Q: What does DFT-r2SCAN give for YMo2N3 [P4/mmm]?
A: The volume is 12.2 Å³ per atom.

Task: estimate the DFT-r2SCAN result for trigonal Mn3GaSiTe6 [P31c].
Answer: volume 27.9 Å³ per atom

Q: What does r²SCAN+rVV10 give for trigonal Ni2Co3V3B9N9Cl16 [P3m1]?
A: The volume is 16.5 Å³ per atom.

Q: What does DFT-r2SCAN give for trigonal TiCr3Al2 (12-32) [P-3m1]?
A: The work function is 4.23 eV.

Task: estimate the DFT-r2SCAN result for rhombohedral CuSi3 [R-3m].
Answer: volume 18.0 Å³ per atom

Q: What does DFT-r2SCAN give for Ba2CuO2(BO3) [Pnma] (no spin)?
A: The ρ is 4.96 g/cm^3 and the atomisation energy per atom is 5.52 eV per atom.

Q: What does DFT-r2SCAN give for monoclinic WSi3 [P2_1/m]?
A: The net magnetization is 0.00 μB per atom.

Q: What does DFT-r2SCAN give for cubic Nb6NiCu [Pm-3]?
A: The ρ is 8.58 g/cm^3, the energy relative to competing phases is 65 meV atom⁻¹, the atomisation energy per atom is 5.89 eV per atom and the electronic density of states at the Fermi level N(EF) is 1.29 per eV per atom.

Task: estimate the DFT-r2SCAN result for orthorhombic manganese diphosphide (MnP2) [Pnnm].
Answer: modulus of rigidity 112 GPa and Young's modulus of elasticity 254 GPa

Task: estimate the r²SCAN+rVV10 result for hexagonal cesium telluride (Cs2Te) [P6_3/mmc].
Answer: compression modulus 11 GPa

Q: What does r²SCAN+rVV10 give for Cu2ZnMn3O8 [P4332]?
A: The maximum local moment m_max is 2.61 μ_B, the μ0M is 0.75 T and the energy of the lowest non-ferromagnetic order relative to the ferromagnetic state is 7 meV per magnetic atom.

Task: estimate the DFT-r2SCAN result for trigonal AgZn5C3 [P3m1].
Answer: volume 12.6 Å³ per atom

Q: What does DFT-r2SCAN give for orthorhombic Ru2CuSn [Pbcm]?
A: The volume is 14.9 Å³ per atom.

Task: estimate the DFT-HSE06 result for CsNaPdTe2 [Cmc21].
Answer: computed bandgap 1.36 eV

Task: estimate the DFT-r2SCAN result for hexagonal BaMgMoO5 [P6_3/mmc].
Answer: formation enthalpy -2.45 eV per atom

Task: estimate the DFT-r2SCAN result for monoclinic Sr2Y2CP2 [C2/m] (remark: the magnetic order is undecided).
Answer: maximum local moment m_max 0.03 μ_B, μ0M 0.03 T and absolute DOS spin polarization at EF 22 %

Q: What does DFT-r2SCAN give for cubic WFe2Be [Fm-3m]?
A: The ρ is 10.79 g/cm^3, the energy relative to competing phases is 225 meV atom⁻¹, the atomisation energy per atom is 5.17 eV per atom and the electronic density of states at the Fermi level N(EF) is 0.34 per eV per atom.

Task: estimate the DFT-r2SCAN result for tetragonal ZrNb3Fe8 (100) [P-4m2].
Answer: E_surf 2.60 J m-2

Q: What does DFT-r2SCAN give for trigonal SrBeO2 [P3_121]?
A: The ρ is 4.49 g/cm^3, the energy relative to competing phases is 42 meV atom⁻¹ and the atomisation energy per atom is 5.76 eV per atom.

Task: estimate the DFT-r2SCAN result for the (101) surface of TcMn2Fe [Pmmm].
Answer: E_surf 2.34 J m-2

Task: estimate the DFT-r2SCAN result for trigonal Nb4V3Mn11 (11-20) [P-3m1].
Answer: E_surf 2.08 J m-2

Task: estimate the r²SCAN+rVV10 result for the (0001) surface of GdIBr [P63mc].
Answer: E_surf 0.12 J m-2

Q: What does DFT-PBEsol give for trigonal Ta3Fe3BiSb2 [P3m1]?
A: The modulus of rigidity is 87 GPa and the Young's modulus of elasticity is 226 GPa.

Task: estimate the DFT-HSE06 result for KScIn2F6 [Fm-3m].
Answer: computed lowest direct bandgap 4.77 eV

Q: What does r²SCAN+rVV10 give for tetragonal ordered HgSn0.5Si0.5As2 [I-4]?
A: The net magnetization is 0.00 μB per atom.

Q: What does DFT-r2SCAN give for Nb2MoZn6 [P-3m1]?
A: The volume is 14.4 Å³ per atom.

Task: estimate the r²SCAN+rVV10 result for Cs6Te2S [P-31m].
Answer: formation enthalpy -1.11 eV per atom

Task: estimate the r²SCAN+rVV10 result for trigonal SrB2O3F2 [P31m] (NM calculation).
Answer: formation enthalpy -3.24 eV per atom

Q: What does DFT-r2SCAN give for Mn3CoAl10 [P63/mmc]?
A: The modulus of rigidity is 79 GPa and the Young's modulus of elasticity is 190 GPa.

Task: estimate the DFT-r2SCAN result for tetragonal Co3Ga [P4/mmm].
Answer: formation enthalpy -0.10 eV per atom

Task: estimate the DFT-r2SCAN result for monoclinic CaTi2Te5 [P2_1/m].
Answer: ρ 5.46 g/cm^3, energy relative to competing phases 113 meV atom⁻¹, atomisation energy per atom 3.84 eV per atom and electronic density of states at the Fermi level N(EF) 0.33 per eV per atom

Q: What does DFT-r2SCAN give for tetragonal MgFeGa [P4_122]?
A: The maximum local moment m_max is 2.54 μ_B, the μ0M is 0.00 T, the absolute DOS spin polarization at EF is 0.00 % and the energy of the lowest non-ferromagnetic order relative to the ferromagnetic state is -72 meV per magnetic atom.